DFT results

| Formula | Symmetry | System | Method | Remark | Result |
|---|---|---|---|---|---|
| the gas-phase reaction Si(CH3)3(NHSi(CH3)3) + Si(OH)(CH3)(OSiH3)2 → Si(CH3)(OSiH3)2(OSi(CH3)3) + Si(CH3)3(NH2) | - | second reactant: a molecular model of a silanol beside a methyl; surface modeled: a low-k organosilicate | transition-state theory with Eckart tunneling on r2SCAN-D4//ωB97X-D3(BJ) | not checked against measurements | log10 of the rate constant in cm³ molecule⁻¹ s⁻¹ (100 °C, high-pressure limit) -26.8; log10 of the rate constant in cm³ molecule⁻¹ s⁻¹ (200 °C, high-pressure limit) -25.1; log10 of the rate constant in cm³ molecule⁻¹ s⁻¹ (300 °C, high-pressure limit) -23.9; log10 of the rate constant in cm³ molecule⁻¹ s⁻¹ (400 °C, high-pressure limit) -23.1 |
| amorphous gallium-zinc oxide (1:2 Ga:Zn) | - | O atom (neighbours Zn at 1.89 Å (which has 4 O), Zn at 1.98 Å (4 O), Ga at 2.01 Å (4 O), Zn at 2.12 Å (4 O); 2.99 Å from the defect) at an O vacancy (charge +1; the missing O was bonded to 1 Ga and 3 Zn; nearest metals Ga at 2.0 Å, Zn at 2.1 Å, Zn at 2.3 Å, Zn at 2.4 Å and Zn at 3.5 Å) | r2SCAN | not checked against measurements; a learned potential made the glass; this form is never the stable one in HSE06 | isotropic ¹⁷O hyperfine coupling -63.3 MHz; principal ¹⁷O hyperfine value (smallest in size) -56.1 MHz; principal ¹⁷O hyperfine value (middle in size) -56.2 MHz; principal ¹⁷O hyperfine value (largest in size) -77.8 MHz |
| hydroxylated (-111) surface of monoclinic ZrO2 with 4.5 bridging OH groups per nm² | - | surface Zr atom (bonded to 6 O, and to C of the adsorbate; 1.6 Å below the adsorbate-free surface's top heavy atom) beside the adsorbed product of the step OH* + aniline → NHPh* + H2O, θ = 0.75 nm⁻² | PBEsol ΔSCF on r2SCAN+rVV10 geometries | its lab check passed, but had no case like this; its calibration, in a metal, may not carry over; the product may have lower forms; less sure for a transition metal in a compound | core-level Zr 3d5/2 binding energy (from the vacuum level of the adsorbate-free surface, calibrated to one measured line) 185.47 eV |
| CoCp(CO)2 adsorbed on hydroxylated α-Al2O3(0001), with 15.3 bridging OH per nm² | - | coverage 0.73 per nm², intact | ωB97M-V//r2SCAN+rVV10 | not checked against measurements | adsorption energy (negative if bound) -0.85 eV |
| electron attachment to an isolated GaCl(OH) molecule with dissociation into neutral GaCl and the OH⁻ anion | - | - | ωB97M-V//ωB97X-D3(BJ) | not checked against measurements | thermochemical threshold energy at 0 K 0.27 eV |
| amorphous Si3N4 with 4.3×10¹⁴ cm⁻² NH2 and 4.3×10¹⁴ cm⁻² NH | - | MoO2Cl2 adsorbed on a full inhibitor layer of 2,2,6,6-tetramethyl-3,5-heptanedione (enol) (bound by Hthd + NH2* → C11H19O2* + NH3; 1.7 per nm²), in-plane cell area 1.16 nm² | r2SCAN+rVV10 | not checked against measurements; one patch of a glass that a learned potential made; the slab has a lower form | molecular adsorption energy (negative if bound) -0.40 eV |
| non-crystalline In–Ga–Zn oxide with [In]:[Ga]:[Zn] = 5:1:3 | - | Zn atom (bonded to 4 O at 1.95 to 2.03 Å), non-defective cell, melt-quench realization 1 | r2SCAN | such values missed their lab check; a learned potential made the glass; the sign means little, as η is near 1 | quadrupole coupling C_Q of ⁶⁷Zn 14.1 MHz; field-gradient asymmetry η 0.95 |
| clean W(110) surface | - | MoCl5 adsorbed on a full inhibitor layer of trichloro(propyl)silane (bound by Si(nPr)Cl3 → SiC3H7* + 3 Cl*; 1.3 per nm²), in-plane cell area 1.48 nm² | optB88-vdW//r2SCAN+rVV10 | not checked against measurements; the inhibitors move aside, over an unknown barrier | molecular adsorption energy (negative if bound) -3.01 eV |
| gaseous TaFCl4 | - | name: tetrachlorofluorotantalum | ωB97M-V without VV10//ωB97X-D3(BJ) | not checked against measurements | mean static electronic polarizability 14.8 Å³ |
| Cl/Si(001)-(2×1), Cl-covered everywhere but the reaction site | - | reaction SiCl2(g) → SiCl2* (addition to dangling bonds; the Si atom bridges the two sites) at the two atoms of one dimer (bare Si and bare Si), in-plane supercell area 2.36 nm² | r2SCAN+rVV10 | not checked against measurements | reaction energy (from the separated reactants to the product) -2.63 eV |
| anatase cell of 16 TiO2 units with nitrogen replacing 1 of the oxygen atoms and 1 H in the interstices | - | lowest arrangement found, stress-free, space group Pm, the ideal anatase cell's axes a ≤ b, single domain at 0 K and fixed strain | PBEsol | the same calculation in r2SCAN+rVV10 missed its lab check | mean static permittivity 50.8; static permittivity along a 58.9; static permittivity along b 63.9; static permittivity along c 29.6 |
| ligand exchange in water ([Au(H2O)2]⁺ + C2H2N3⁻ ⇄ [Au(C2H3N3)(OH)] + H2O) | - | ligand, in any protonation state: 1,2,4-triazole | PBE0-D3(BJ)/SMD//B3LYP-D4 with no outer waters | the same calculation in ωB97M-V/SMD missed its lab check; the method's mean absolute error on like measurements is 8.8 log units | log10 of the binding constant at 25 °C 23.0 |
| c-boron nitride | - | point defect Mg_B, 1×10²⁰ cm⁻³ of defects in the -1 charge state, neglecting phonon-carrier scattering | PBEsol (partly with r2SCAN force constants) + T-matrix and Boltzmann transport | the same calculation in r2SCAN missed its lab check on dopants that give free carriers; the defect's scattering is probably a little low | lattice thermal conductivity at 300 K (with only the defect's force-constant change) 443 W/(m K) |
| titanium trialuminide | I4/mmm | D0_22 structure, 0.2 at.% excess Al | r2SCAN + dilute-defect thermodynamics | this method missed its lab check on diffusion in compounds; uses lower magnetic states in which it wasn't relaxed | effective activation energy at 300 °C of diffusion by the Ti antisite-vacancy pair, formation plus migration (along c) 7.01 eV |
| gas-phase reaction Si(CH3)3(NHSi(CH3)3) + Si(OH)(OSiH3)3 → Si(CH3)3(OSi(OSiH3)3) + Si(CH3)3(NH2) | - | second reactant: a molecular model of a lone silanol; surface modeled: silica | PBE0-D3(BJ)//ωB97X-D3(BJ) | not checked against measurements | reaction enthalpy at 298 K -58.9 kJ/mol |
| hydrogenated amorphous silicon carbon nitride (SiCN:H) with 39 at.% H (model composition Si36N22C28H54) | - | reaction Si-C + CH3OH → Si-OCH3 + H-C of one molecule with one Si-C bond, in the product state for a single 1.92 Å bond selected for its low transition-state energy, attacked Si coordinated by 2 N and 2 C, leaving C by 1 H and 3 Si at 93°, 102° and 146° to that bond | r2SCAN+rVV10 | the glass is a bond-switching model | Bader charge of the attacked Si 3.00 e; Bader charge of the leaving C -1.56 e; Bader charge of the molecule's O -1.39 e; Bader charge of the transferred H 0.12 e |
| dissociation of adsorbed CH3CH2CH3 into adsorbed CH3CH2CH2 and H on the Al/Ir-terminated IrAl(110) surface | - | - | r2SCAN+rVV10//rev-vdW-DF2 | the same calculation in rev-vdW-DF2 missed its lab check | activation barrier from the adsorbed reactant 0.60 eV; energy of the transition state relative to the gas-phase reactant 0.16 eV |
| shorted FeCAP made of (001)-oriented Pca21 Hf0.5Zr0.5O2 and W(110) electrodes | - | 8 cation planes thick, ordered alloy, bcc W strained to fit the film, abrupt single-domain model, polarization counted from cubic fluorite, with Ti in place of all the outermost cations at its top interface, polarized toward the top interface | r2SCAN+rVV10 | not checked against measurements | out-of-plane zero-field polarization of the structure in the film's middle (counted from cubic fluorite) 59.7 μC/cm²; electric displacement field in the film's middle 60.5 μC/cm²; out-of-plane strain in the film's middle (relative to the bulk at the same in-plane lattice) -0.4 %; mean out-of-plane polar cation-anion offset in the bulk 0.29 Å |
| high-Σ asymmetric grain boundary in fcc Cu (Σ75, 52.2°, planes (3 -4 0)/(2 -11 10)) with interstitial S | - | site at rank 9 of 62 in descending stability according to a machine-learned interatomic potential, solute atoms per area 1.04 nm⁻² | r2SCAN | not checked against measurements; the solute changed the boundary's structure | segregation energy from its most stable site in bulk Cu (negative if bound) -0.82 eV |
| one F atom replacing one O atom in a-In2O3 | - | O site, pre-defect bonds to In of 2.04/2.05/2.10 Å, EF = EC, vs. ½F2 and ½O2 | r2SCAN | a learned potential made the glass; not checked against measurements; one site in one model; may include the glass's own relaxation | formation energy (charge +1) -1.49 eV |
| aqueous half-reaction [VOCl(OH)(H2O)2] + e⁻ ⇌ [VCl(OH)3(H2O)]⁻ | - | - | PBE0-D3(BJ)/SMD//B3LYP-D4 with 12 explicit outer waters | the method's mean absolute error on like measurements is 0.19 V | standard reduction potential vs SHE 0.02 V |
| Si-terminated TiSi(210) slab (bulk axes b < c < a) with adsorbed cyclic CH2CH2CH2CH2CH2 | - | - | optB88-vdW//rev-vdW-DF2 | the same calculation in rev-vdW-DF2 missed its lab check | adsorption energy (negative if bound) -0.63 eV; formation energy (against CH4(g) and H2(g)) 2.85 eV |
| isolated system of one neutral oxygen atom and one neutral cesium atom | - | state: lowest found, energy reference: free atoms | scalar-relativistic ωB97M-V | not checked against measurements | interaction energy (1.1 Å apart) 41.79 eV; interaction energy (1.2 Å apart) 23.88 eV; interaction energy (1.3 Å apart) 13.11 eV; interaction energy (1.4 Å apart) 6.682 eV; interaction energy (1.5 Å apart) 2.854 eV; interaction energy (1.6 Å apart) 0.549 eV |
| ionizing electron–Mo(CO)2(PH3) collision producing Mo(CO)2 + PH3⁺ + 2e in the gas phase | - | - | PBE0-D3(BJ)//ωB97X-D3(BJ) | not checked against measurements; a ground state's spin is unsure | thermochemical threshold energy at 0 K 11.67 eV |